{"formula": "FeCo", "sg": "R-3m", "case": "at the lattice parameters of FePt", "xc": "GGA-PBEsol", "orbital magnetic moment of the most magnetic element [Bohr magnetons]": 0.078}